{"compound": "a free-standing (111) film of 5 cation layers cut from polar orthorhombic (Pca21) Hf0.5Zr0.5O2", "system": "polar axis c, Hf and Zr in alternate planes, with 4 H2O taken up on each face and 1 × (H⁺ taken off on the positive face and H⁺ added on the negative face) per 45 Å² cell", "method": "r2SCAN+rVV10", "remark": "not checked against measurements", "surface stress along the cell's 7.14 Å edge (positive if tensile) [N/m]": 1.22, "surface stress perpendicular to the cell's 7.14 Å edge (positive if tensile) [N/m]": 0.35, "magnitude of the shear surface stress along the cell's 7.14 Å edge [N/m]": 0.08}